DFT results

Q: What does r2SCAN+rVV10 give for Fr5AuO2Te (P4/mmm, tetragonal)?
A: The mean Bader basin volume V_Bader of Fr is 42.7 Å3, the mean Bader basin volume V_Bader of Au is 35.1 Å3, the mean Bader basin volume V_Bader of O is 15.9 Å3 and the mean Bader basin volume V_Bader of Te is 62.1 Å3.

Task: estimate the r²SCAN result for CoRhPd (Cmcm).
Answer: mean Bader basin volume V_Bader of Co 10.1 Å3, mean Bader basin volume V_Bader of Rh 15.1 Å3 and mean Bader basin volume V_Bader of Pd 15.1 Å3

Q: What does r²SCAN give for KNa7Pb2O7 (P21/c)?
A: The mean Bader basin volume V_Bader of K is 19.4 Å3, the mean Bader basin volume V_Bader of Na is 9.2 Å3, the mean Bader basin volume V_Bader of Pb is 25.1 Å3 and the mean Bader basin volume V_Bader of O is 20.1 Å3.

Q: What does r²SCAN give for Cs2TlLaF6 (P21/c)?
A: The mean Bader basin volume V_Bader of Cs is 37.9 Å3, the mean Bader basin volume V_Bader of Tl is 30.3 Å3, the mean Bader basin volume V_Bader of La is 19.0 Å3 and the mean Bader basin volume V_Bader of F is 18.8 Å3.

Task: estimate the r²SCAN result for Ti4Ni15Ga (P4/mmm).
Answer: mean Bader basin volume V_Bader of Ti 8.8 Å3, mean Bader basin volume V_Bader of Ni 12.0 Å3 and mean Bader basin volume V_Bader of Ga 11.1 Å3

Task: estimate the r2SCAN+rVV10 result for C6H4Cl2MnN2 (P21/c).
Answer: mean Bader basin volume V_Bader of Mn 10.9 Å3, mean Bader basin volume V_Bader of C 10.4 Å3, mean Bader basin volume V_Bader of N 18.3 Å3, mean Bader basin volume V_Bader of H 6.0 Å3 and mean Bader basin volume V_Bader of Cl 29.4 Å3

Q: What does r²SCAN give for Cr2P3 (C2/m)?
A: The mean Bader basin volume V_Bader of Cr is 9.7 Å3 and the mean Bader basin volume V_Bader of P is 17.8 Å3.

Task: estimate the r²SCAN result for La3Pd7B2 (R-3m, rhombohedral).
Answer: mean Bader basin volume V_Bader of La 21.0 Å3, mean Bader basin volume V_Bader of Pd 18.5 Å3 and mean Bader basin volume V_Bader of B 7.7 Å3

Q: What does r²SCAN give for Ni2Au (Fd-3m, cubic)?
A: The mean Bader basin volume V_Bader of Ni is 10.4 Å3 and the mean Bader basin volume V_Bader of Au is 17.2 Å3.

Task: estimate the r²SCAN result for Y2AlSi (Pmc21).
Answer: mean Bader basin volume V_Bader of Y 17.9 Å3, mean Bader basin volume V_Bader of Al 24.3 Å3 and mean Bader basin volume V_Bader of Si 33.6 Å3

Q: What does r²SCAN give for Zr2Ti3Sn4 (P21/c)?
A: The mean Bader basin volume V_Bader of Zr is 17.4 Å3, the mean Bader basin volume V_Bader of Ti is 12.5 Å3 and the mean Bader basin volume V_Bader of Sn is 28.3 Å3.

Task: estimate the r²SCAN result for La3Ge (Pnma, orthorhombic).
Answer: mean Bader basin volume V_Bader of La 33.0 Å3 and mean Bader basin volume V_Bader of Ge 34.7 Å3

Task: estimate the r2SCAN+rVV10 result for Na2LiInBr4 (Cmcm).
Answer: mean Bader basin volume V_Bader of Na 9.6 Å3, mean Bader basin volume V_Bader of Li 3.6 Å3, mean Bader basin volume V_Bader of In 31.2 Å3 and mean Bader basin volume V_Bader of Br 41.5 Å3

Q: What does r²SCAN give for magnesia (MgO) (Ibam, orthorhombic)?
A: The mean Bader basin volume V_Bader of Mg is 4.8 Å3 and the mean Bader basin volume V_Bader of O is 17.8 Å3.

Task: estimate the r2SCAN+rVV10 result for Cs2SeI6 (Fm-3m).
Answer: mean Bader basin volume V_Bader of Cs 38.8 Å3, mean Bader basin volume V_Bader of Se 18.8 Å3 and mean Bader basin volume V_Bader of I 46.5 Å3

Task: estimate the r²SCAN result for SrCaMgGa (F-43m, cubic).
Answer: mean Bader basin volume V_Bader of Sr 22.0 Å3, mean Bader basin volume V_Bader of Ca 17.1 Å3, mean Bader basin volume V_Bader of Mg 33.3 Å3 and mean Bader basin volume V_Bader of Ga 45.6 Å3